Calculated properties

| Compound | Space group | System | Method | Remark | Result |
|---|---|---|---|---|---|
| baddeleyite-type hafnium oxide | - | nearest-neighbor Nb_Hf–V_O pair, on the O site with 4 Hf neighbours at a mean 2.20 Å, net spin 0 μB at charge +1 and 1 μB at charge 0 | HSE06 hybrid DFT | such values missed their lab check | relaxation energy (charge +1, from the geometry of charge 0) 0.84 eV; Huang Rhys factor (charge +1, from the geometry of charge 0) 18; effective phonon energy (charge +1, along the +1/0 configuration coordinate) 38 meV; relaxation energy (charge 0, from the geometry of charge +1) 0.83 eV; Huang Rhys factor (charge 0, from the geometry of charge +1) 18; effective phonon energy (charge 0, along the +1/0 configuration coordinate) 37 meV |
| β-silicon nitride | P6_3/m, No. 176 | Cr_Si, net spin 3 μB at charge -1 and 4 μB at charge -2 | DD-r2SCAN | such values missed their lab check | relaxation energy (charge -1, from the geometry of charge -2) 0.83 eV; Huang Rhys factor (charge -1, from the geometry of charge -2) 12; effective phonon energy (charge -1, along the -1/-2 configuration coordinate) 60 meV; relaxation energy (charge -2, from the geometry of charge -1) 0.80 eV; Huang Rhys factor (charge -2, from the geometry of charge -1) 12; effective phonon energy (charge -2, along the -1/-2 configuration coordinate) 57 meV |
| quartz (silica) | P3_221, No. 154 | Li_i, net spin 0 μB at charge +1 and 1 μB at charge 0 | HISS | one charge is never the lowest (negative U); such values missed their lab check | relaxation energy (charge +1, from the geometry of charge 0) 3.31 eV; Huang Rhys factor (charge +1, from the geometry of charge 0) 88; effective phonon energy (charge +1, along the +1/0 configuration coordinate) 35 meV; effective phonon energy (charge 0, along the +1/0 configuration coordinate) 38 meV; emission width at 0 K (hole capture at charge 0) 0.84 eV |
| InGaZnO4 (IGZO) | P2/m, No. 10 | nearest-neighbor V_In–V_O pair, with its cations ordered, on the In site with 6 O neighbours at a mean 2.19 Å and the O site with 3 In + 1 Zn neighbours at a mean 2.12 Å, net spin 1 μB at charge 0 and 0 μB at charge -1 | r2SCAN meta-GGA | from an extrapolated curve; such values missed their lab check | relaxation energy (charge 0, from the geometry of charge -1) 0.47 eV; Huang Rhys factor (charge 0, from the geometry of charge -1) 12 |
| 4H-silicon carbide | - | Rh_i, net spin 0 μB at charge +3 and 1 μB at charge +2 | DD-r2SCAN | such values missed their lab check | relaxation energy (charge +3, from the geometry of charge +2) 0.44 eV; Huang Rhys factor (charge +3, from the geometry of charge +2) 6.8; effective phonon energy (charge +3, along the +3/+2 configuration coordinate) 59 meV; relaxation energy (charge +2, from the geometry of charge +3) 0.41 eV; Huang Rhys factor (charge +2, from the geometry of charge +3) 6.5; effective phonon energy (charge +2, along the +3/+2 configuration coordinate) 55 meV |
| wurtzite GaN | P63mc | Sc on Ga's site next to a vacancy of Ga, net spin 2 μB at charge +1 and 3 μB at charge 0 | HSE06 hybrid DFT | may be a broken-symmetry spin state; the spin is unsure; the pair isn't bound at some charges; such values missed their lab check | relaxation energy (charge +1, from the geometry of charge 0) 0.48 eV; Huang Rhys factor (charge +1, from the geometry of charge 0) 12; effective phonon energy (charge +1, along the +1/0 configuration coordinate) 33 meV; relaxation energy (charge 0, from the geometry of charge +1) 0.40 eV; Huang Rhys factor (charge 0, from the geometry of charge +1) 9.6; effective phonon energy (charge 0, along the +1/0 configuration coordinate) 31 meV |
| Si (silicon) | - | nearest-neighbor B_Si–Zn_Si pair, net spin 0 μB at charge -1 and 1 μB at charge -2 | HISS | the pair isn't bound at some charges; such values missed their lab check | relaxation energy (charge -1, from the geometry of charge -2) 0.36 eV; Huang Rhys factor (charge -1, from the geometry of charge -2) 23; effective phonon energy (charge -1, along the -1/-2 configuration coordinate) 16 meV; relaxation energy (charge -2, from the geometry of charge -1) 0.28 eV; Huang Rhys factor (charge -2, from the geometry of charge -1) 17; effective phonon energy (charge -2, along the -1/-2 configuration coordinate) 17 meV |